- product adduct in the gas-phase ligand-exchange reaction of Nb(CH$_{3}$O)$_{5}$ with Zn(C$_{2}$H$_{5}$)$_{2}$ to give Nb(C$_{2}$H$_{5}$)(CH$_{3}$O)$_{4}$ and Zn(C$_{2}$H$_{5}$)(CH$_{3}$O), in the singlet electronic state: ωB97X-D3(BJ) Nb–O distance (bond broken in the reaction) 2.12 Å, Mayer bond order of the Nb–O bond broken in the reaction 0.56, Zn–C distance (bond broken in the reaction) 4.32 Å, Mayer bond order of the Zn–C bond broken in the reaction 0.00, distance between the Nb and C atoms that become bonded in the reaction 2.19 Å, Mayer bond order of the Nb–C bond formed in the reaction 1.02